Simulation summary

## Nb3PdO8 (Cm)
SevenNet-0 (machine-learned potential) results
lowest ω_opt(Γ) (< 0 if imaginary): 32.81 cm^-1

## HfSnS4 (P-4m2)
PET-OMat-S (machine-learned potential) results
lowest ω_opt(Γ) (< 0 if imaginary): 35.55 cm^-1

## TiGaBr6 (R-3)
SevenNet-l3i5 (machine-learned potential) results
lowest ω_opt(Γ) (< 0 if imaginary): 11.32 cm^-1

## NbTa2SiC4 (P3m1)
PET-MAD-S 1.6 (machine-learned potential) results
lowest ω_opt(Γ) (< 0 if imaginary): 73.59 cm^-1

## MnFe6Ge (P-6m2)
SevenNet-0 (machine-learned potential) results
lowest ω_opt(Γ) (< 0 if imaginary): 87.06 cm^-1

## Ti2TaIr (P4/mmm)
PET-MAD-S 1.6 (machine-learned potential) results
lowest ω_opt(Γ) (< 0 if imaginary): 113.7 cm^-1

## TiCo6Ge5 (Cmmm)
PBEsol results
lowest ω_opt(Γ) (< 0 if imaginary): 79.83 cm^-1

## Ag2CdPbSSe3 (Amm2)
MACE-MPA-0 (machine-learned potential) results
lowest ω_opt(Γ) (< 0 if imaginary): 19.38 cm^-1

## C13H12N2O2 (P-1), at 1 GPa
HSE06+D3(BJ) results
remark: doubtful: the cell isn't fully relaxed
lowest ω_opt(Γ) (< 0 if imaginary): 51.42 cm^-1

## C8H5NiS5 (P2_1), at 3 GPa
MACE-MPA-0+D3(BJ) (machine-learned potential) results
remark: doubtful: it relaxed to a cell whose proportions differ from the given one's by over 8%
lowest ω_opt(Γ) (< 0 if imaginary): 30.67 cm^-1

## Si4H8N2S2 (C2/c)
rVV10 results
lowest ω_opt(Γ) (< 0 if imaginary): 29.47 cm^-1

## Ga2PAs (P3m1)
r²SCAN results
lowest ω_opt(Γ) (< 0 if imaginary): 55.36 cm^-1

## MgSbSe2I (C2/m)
PET-OMAD-S (machine-learned potential) results
lowest ω_opt(Γ) (< 0 if imaginary): 37.11 cm^-1

## Ti2TaNi (P4/mmm)
MACE-MPA-0 (machine-learned potential) results
remark: doubtful: it relaxed to a cell whose proportions differ from the given one's by over 8%
lowest ω_opt(Γ) (< 0 if imaginary): 124.3 cm^-1

## CoPdNi3 (Imm2)
MACE-MPA-0 (machine-learned potential) results
lowest ω_opt(Γ) (< 0 if imaginary): 109.9 cm^-1

## MgPbSSe (R3m), +1.2% uniaxial strain along [0001]
PBEsol results
lowest ω_opt(Γ) (< 0 if imaginary): 73.10 cm^-1